Computed values

Mo4TaW4, (100) film, about 10 Å thick (on the ordered crystal's own axes), with Nb for the outermost Mo
functional: GGA-PBEsol
near-Fermi-level density of states (DOS, window half-width ≈ 0.2 eV): 0.762 states/eV per atom